Computed values

1. hexagonal BN, -1.5% equibiaxial strain in (0001): LDA E(ε) − E(0) 14.71 meV atom⁻¹, direction-averaged in-plane stress σip (positive for tension) -18.34 GPa
2. SSeZn2 in P3m1, no. 156, uniaxial strain ε = +0.75% along [11-20]: Stillinger-Weber (force field) E(ε) − E(0) 0.317 meV atom⁻¹, longitudinal stress in uniaxial tension (+) or compression (−) 0.572 GPa
3. spinel Al2S4Zn, +1.6% axial strain along [110] at fixed cross-section: PET-OMat-S (machine-learned potential) E(ε) − E(0) 2.197 meV atom⁻¹, longitudinal stress in uniaxial tension (+) or compression (−) 2.387 GPa
4. CdCl2, sheet, +2% uniaxial strain in its plane, at right angles to a shortest lattice vector: SevenNet-0+D3(BJ) (machine-learned potential) E(ε) − E(0) 1.308 meV atom⁻¹, uniaxial membrane stress (negative in compression) 0.482 N/m
5. C3NbTaW in P3m1, no. 156, -1.5% biaxial strain in (0001), no Poisson relaxation: PET-OMat-S (machine-learned potential) E(ε) − E(0) 12.07 meV atom⁻¹, direction-averaged in-plane stress σip (positive for tension) -11.85 GPa
6. ilmenite-type O3SnZn, +0.5% equibiaxial strain in (0001): rigid-ion Morse (force field) E(ε) − E(0) 0.610 meV atom⁻¹, direction-averaged in-plane stress σip (positive for tension) 1.729 GPa
7. Al2As5Ga2In in I-4m2, no. 119, +3% equibiaxial strain in (001): revPBE E(ε) − E(0) 12.94 meV atom⁻¹, direction-averaged in-plane stress σip (positive for tension) 2.547 GPa
8. β-NaFeO2-type MgN2Si, uniaxial strain ε = +2% along [100]: PBE E(ε) − E(0) 3.216 meV atom⁻¹, longitudinal stress in uniaxial tension (+) or compression (−) 4.892 GPa
9. Mo2S3Se5W2 in P3m1, no. 156, +1.6% biaxial strain in (0001), no Poisson relaxation: GFN1-xTB (tight binding) E(ε) − E(0) 5.463 meV atom⁻¹, direction-averaged in-plane stress σip (positive for tension) 2.889 GPa
10. Al2AsSb in R3m, no. 160, +1% equibiaxial strain in (11-20): PET-OMAD-S (machine-learned potential) E(ε) − E(0) 1.976 meV atom⁻¹, direction-averaged in-plane stress σip (positive for tension) 1.188 GPa
11. HSeY in P-6m2, no. 187, uniaxial strain ε = -1.2% along [11-20]: LDA E(ε) − E(0) 1.285 meV atom⁻¹, longitudinal stress in uniaxial tension (+) or compression (−) -2.148 GPa
12. stannite Cu2CdSnSe4 in I-42m, -2.4% biaxial strain in the (001) plane, other dimensions held: PBEsol E(ε) − E(0) 12.43 meV atom⁻¹, direction-averaged in-plane stress σip (positive for tension) -3.655 GPa
13. rutile IrO2, uniaxial strain ε = -1% along [001]: PET-OMAD-S (machine-learned potential) E(ε) − E(0) 1.438 meV atom⁻¹, longitudinal stress in uniaxial tension (+) or compression (−) -4.559 GPa
14. S3Se2Zn5 in R3m, no. 160, uniaxial strain ε = +2% along [1-100]: Stillinger-Weber (force field) E(ε) − E(0) 2.203 meV atom⁻¹, longitudinal stress in uniaxial tension (+) or compression (−) 1.692 GPa
15. α-quartz O2Si, uniaxial strain ε = -2% along [0001]: non-SCC DFTB (tight binding) E(ε) − E(0) 1.048 meV atom⁻¹, longitudinal stress in uniaxial tension (+) or compression (−) -1.396 GPa
16. MoSe2, two-dimensional crystal, in-plane εxx = εyy = +1%: GFN1-xTB (tight binding) E(ε) − E(0) 1.912 meV atom⁻¹, average in-plane stress σ2D (+ tensile, − compressive) 0.923 N/m
17. 4H-CSi in P63mc, no. 186, -1.5% equibiaxial strain in (0001): PET-OMat-S (machine-learned potential) E(ε) − E(0) 8.879 meV atom⁻¹, direction-averaged in-plane stress σip (positive for tension) -9.296 GPa
18. CaCuP in P63/mmc, no. 194, -1.5% equibiaxial strain in (0001): PET-MAD-S 1.6 (machine-learned potential) E(ε) − E(0) 5.335 meV atom⁻¹, direction-averaged in-plane stress σip (positive for tension) -3.163 GPa
19. Co9Cu5 in P3m1, no. 156, -2.4% biaxial strain in (0001), no Poisson relaxation: PET-OMat-S (machine-learned potential) E(ε) − E(0) 18.43 meV atom⁻¹, direction-averaged in-plane stress σip (positive for tension) -11.40 GPa
20. GaMg2P4V in I-4, no. 82, -1% equibiaxial strain in (100): PBEsol E(ε) − E(0) 0.761 meV atom⁻¹, direction-averaged in-plane stress σip (positive for tension) -0.564 GPa
21. CoCu3Ni2P3 in Amm2, no. 38, -1% equibiaxial strain in (010): PBE+rVV10L (remark: doubtful: it includes the strain energy of another functional's geometry) E(ε) − E(0) 0.622 meV atom⁻¹
22. GeSi3Ti2W2 in Pmm2, no. 25, +1% equibiaxial strain in (010): PET-OMat-S (machine-learned potential) E(ε) − E(0) 2.250 meV atom⁻¹, direction-averaged in-plane stress σip (positive for tension) 2.203 GPa
23. Co3PdSi4 in R3, no. 146, uniaxial strain ε = +1% along [0001]: GFN1-xTB (tight binding) E(ε) − E(0) 0.499 meV atom⁻¹, longitudinal stress in uniaxial tension (+) or compression (−) 1.217 GPa
24. C2TiV in R-3m, no. 166, +2% equibiaxial strain in (11-20): PET-OMAD-S (machine-learned potential) E(ε) − E(0) 11.36 meV atom⁻¹, direction-averaged in-plane stress σip (positive for tension) 9.720 GPa
25. zincblende SZn in F-43m, no. 216, +1.5% equibiaxial strain in (001): BLYP E(ε) − E(0) 2.191 meV atom⁻¹, direction-averaged in-plane stress σip (positive for tension) 1.232 GPa
26. Al5GaAs4Sb2 in P1, -2% biaxial strain in the (100) plane: CHGNet 0.3.0 (machine-learned potential) E(ε) − E(0) 2.331 meV atom⁻¹, direction-averaged in-plane stress σip (positive for tension) -0.701 GPa
27. InNPSc in P3m1, no. 156, +2.25% biaxial strain in (0001), no Poisson relaxation: PET-OMAD-S (machine-learned potential) E(ε) − E(0) 13.04 meV atom⁻¹, direction-averaged in-plane stress σip (positive for tension) 4.622 GPa
28. Sb2Te3 in R-3m, no. 166, +1.5% equibiaxial strain in (0001): PBE+D3(BJ) E(ε) − E(0) 2.990 meV atom⁻¹, direction-averaged in-plane stress σip (positive for tension) 1.011 GPa
29. Pb2SSe in R-3m, +1.5% shear strain between [1-100] and [0001]: MACE-MPA-0 (machine-learned potential) E(ε) − E(0) 0.678 meV atom⁻¹, shear stress component 0.506 GPa
30. Al2As3Ga2P in P-4m2, no. 115, +1% biaxial strain in (001), no Poisson relaxation: GFN1-xTB (tight binding) E(ε) − E(0) 1.925 meV atom⁻¹, direction-averaged in-plane stress σip (positive for tension) 1.246 GPa
31. C4Ge3Si7 in Imm2, no. 44, -3.6% equibiaxial strain in (001): MACE-MPA-0 (machine-learned potential) E(ε) − E(0) 18.03 meV atom⁻¹, direction-averaged in-plane stress σip (positive for tension) -5.920 GPa
32. C6HfNb3Ta2 in Cm, no. 8, +3% biaxial strain in (100), no Poisson relaxation: PET-MAD-S 1.6 (machine-learned potential) E(ε) − E(0) 35.65 meV atom⁻¹, direction-averaged in-plane stress σip (positive for tension) 16.30 GPa